With PET-OMat-S+D3(BJ) (machine-learned potential), we obtain for HgCl₂ in Pnma (+3% biaxial strain in the (100) plane) a strain energy of 3.287 meV/atom and an average in-plane stress (tensile positive) of 0.566 GPa.

Calculations on chalcopyrite SnZnAs₂ in I-42d (-1.5% biaxial strain in the (001) plane) with PET-OMat-S (machine-learned potential) yield a strain energy of 2.762 meV/atom and an average in-plane stress (tensile positive) of -1.164 GPa.

Calculations on Pb₃P₂Se₆ in P-3 (-2% uniaxial strain along [1-100]) with SevenNet-l3i5 (machine-learned potential) yield a strain energy of 0.785 meV/atom and a longitudinal stress in uniaxial tension (+) or compression (−) of -0.420 GPa.

With rVV10, we obtain for W₂S₃Se in R3m (-3.6% biaxial strain in the (0001) plane) a strain energy of 42.74 meV/atom and an average in-plane stress (tensile positive) of -10.44 GPa.

Calculations on NbP₂ in C2/m (+3% biaxial strain in the (001) plane, other dimensions held) with r2SCAN+D3(BJ)-ATM yield a strain energy of 32.42 meV/atom and an average in-plane stress (tensile positive) of 10.06 GPa.

Calculations on rutile MgF2 in P42/mnm (+3% biaxial strain in the (110) plane) with DFT (LDA) yield a strain energy of 15.21 meV/atom and an average in-plane stress (tensile positive) of 7.040 GPa.

Calculations on As₄Te₃ in R-3m (+0.8% biaxial strain in the (0001) plane) with PET-OMAD-S (machine-learned potential) yield a strain energy of 0.702 meV/atom and an average in-plane stress (tensile positive) of 0.576 GPa.

With MACE-MPA-0 (machine-learned potential), we obtain for α-Ga₄GeO₈ in C2/m (+3% uniaxial strain along [010], other dimensions held) a strain energy of 10.06 meV/atom and a longitudinal stress in uniaxial tension (+) or compression (−) of 9.274 GPa.

With DFT-PBEsol, we obtain for Al₁₀MgO₁₆ in R3m (+0.8% uniaxial strain along [1-100]) a strain energy of 0.513 meV/atom and a longitudinal stress in uniaxial tension (+) or compression (−) of 2.417 GPa.

With DFT (r2SCAN), we obtain for La₂AsPO₈ in I-4 (-1% uniaxial strain along [100]) a strain energy of 0.509 meV/atom and a longitudinal stress in uniaxial tension (+) or compression (−) of -0.959 GPa.

With PET-OMAD-S (machine-learned potential), we obtain for Cd₃GeS₃Te in Amm2 (-4.5% biaxial strain in the (001) plane, other dimensions held) a strain energy of 37.49 meV/atom and an average in-plane stress (tensile positive) of -5.816 GPa.

Calculations on ZrNbSi2Bi2 in P4mm (-2.4% uniaxial strain along [001]) with DFT-PBEsol yield a strain energy of 5.509 meV/atom and a longitudinal stress in uniaxial tension (+) or compression (−) of -3.571 GPa.